DFT results

Na2AuZn (C2/m) was studied in r2SCAN, where its bulk modulus B0 equals 30 GPa.
Within r2SCAN, Li₂PdGe (No. 216) is found to have a formation energy of -0.55 eV atom⁻¹.
Within r2SCAN, Y₅AgTe₄ (No. 87) is found to have a formation energy of -1.29 eV atom⁻¹.
BaMn₂O₃ (No. 71) was studied in r2SCAN, where its magnetization M equals 0.00 Bohr magnetons per atom.
CdGaPS (No. 29) was studied in r2SCAN, where its magnetization M equals 0.00 Bohr magnetons per atom.
Within r2SCAN, V12CoGa3 (Pmmm) is found to have a density of 6.94 g/cm3, an energy relative to competing phases of 36 meV/atom, an E_coh of 4.54 eV atom⁻¹ and a DOS(EF) of 1.07 per eV per atom.
Within r2SCAN, HfZr₄O (111̄) (No. 15) is found to have a surface energy of 2.03 J m⁻².
Na₂US₃ (No. 12) was studied in r2SCAN, where its absorption length at 30.4 nm (TDDFT) equals 38.5 nm, its absorption length at 58.4 nm (TDDFT) equals 24.4 nm, its TDDFT reflectance at 30.4 nm equals 0.29 % and its TDDFT reflectance at 58.4 nm equals 2.4 %.
Hf₄Al₂CN (No. 164) was studied in r2SCAN, where its intermediate-to-maximum principal plasma frequency ratio equals 1, its solar absorptivity of a planar surface equals 48 %, its daylight transmittance at a film thickness of 10 nm equals 29 %, its negative of the ratio of the real to the imaginary part of the permittivity at 633 nm equals 0.00, its 633 nm reflectivity equals 45 % and its reflectance difference between polarizations at 633 nm equals 5 points.
Within r2SCAN+U, MgFe₂Mo₂O₈Cl₂ (No. 12) is found to have a density of 3.48 g/cm3 and an energy relative to competing phases of 17 meV/atom.
Fe₅B₂ (No. 15) was studied in r2SCAN+rVV10, where its average volume per atom equals 9.7 A^3/atom.
Within r2SCAN, LaCo₂Ga₉ (101̄0) (No. 191) (no spin) is found to have a surface energy of 1.01 J m⁻².
antiperovskite Sc₃PbB was studied in r2SCAN+rVV10, where its formation energy equals -0.64 eV atom⁻¹.
Ta₃CoAl₂C (No. 227) was studied in r2SCAN, for the best-conducting or the mean polarisation (remark: above a zero of ε1 at 0.30 eV that is too damped to count), where its energy of the lowest-lying plasmon mode for the most conducting or the mean polarization equals 20.34 eV.
Mg3TeSe2 (Cc) was studied in DD-r2SCANH with spin-orbit coupling, where its calculated band gap Eg equals 3.92 eV.
Zr₄Co₂In₅ (No. 10) was studied in r2SCAN, where its average volume per atom equals 20.3 A^3/atom.
Within G0W0 with spin-orbit coupling, Ca4TeSe3 (R3m) is found to have a calculated band gap Eg of 3.77 eV.
LiMg6Ga (Amm2) was studied in r2SCAN, where its calculated band gap Eg equals 0.00 eV.
The (100) surface of Er11Ir4Tl9 (Cmmm) was studied in r2SCAN, where its surface energy equals 1.03 J m⁻².
trirutile-type Li₂TiF₆ was studied in r2SCAN0, where its formation energy equals -3.61 eV atom⁻¹.
Fe₂NiB (No. 62) was studied in Meep, on r2SCAN, where its extinction ratio of the wire grid at 365 nm equals 27.4 dB and its optical transmission through the wire-grid polarizer (WGP) at 365 nm equals 66 %.
LaNi2Si (R-3m) was studied in r2SCAN, from the optical spectrum, where its plasma frequency of the Drude term equals 4.97 eV.
Nb₂Cr₂C₃ (101̄4) (No. 166) was studied in r2SCAN, where its work function Φ equals 3.76 eV.
KCaBiCl₆ (112̄) (No. 4) was studied in r2SCAN (remark: perhaps lowered by a distortion), where its surface energy equals 0.22 J m⁻².